Formula; Symmetry; Method; D(E) averaged from about 0.2 eV below to about 0.2 eV above E_F [states/eV per atom]; Shear modulus (VRH average) [GPa]; Polycrystalline Young's modulus (Hill) [GPa]; Stiffness matrix element C11 [GPa]; Stiffness matrix element C12 [GPa]; Stiffness matrix element C13 [GPa]
CaRuBN; P4/nmm, No. 129; PBEsol; 0.507; 57.93; 154.7; 227.7; 173.0; 78.68